formula; space group; method; result
ZnIrRhZr; F-43m; r2SCAN; "unscreened plasma energy of free electrons 2.69 eV; lowest plasmon 14.57 eV; plasmonic quality −ε1/ε2 at 633 nm 0.15; sunlight absorbed by an opaque piece 43 %; daylight through a 10 nm film 27 %; mean interband ε2 from 800 to 2500 nm 49"
V3AsN; Cmcm; r2SCAN; "unscreened plasma energy of free electrons 3.06 eV; least unscreened plasma energy over polarisations 2.91 eV; lowest plasmon 20.84 eV; sunlight absorbed by an opaque piece 42 %; daylight through a 10 nm film 20 %; width of hyperbolic range 0.00 eV"
Pd7ZnBi2As2; C2/m; r2SCAN; "unscreened plasma energy of free electrons 4.28 eV; least unscreened plasma energy over polarisations 2.58 eV; plasmonic quality −ε1/ε2 at 633 nm 0.66; sunlight absorbed by an opaque piece 32 %; daylight through a 10 nm film 23 %; width of hyperbolic range 0.00 eV"
PtPd2As; Cmcm; r2SCAN; "unscreened plasma energy of free electrons 4.67 eV; least unscreened plasma energy over polarisations 3.90 eV; plasmonic quality −ε1/ε2 at 633 nm 0.18; sunlight absorbed by an opaque piece 41 %; daylight through a 10 nm film 28 %; width of hyperbolic range 0.00 eV"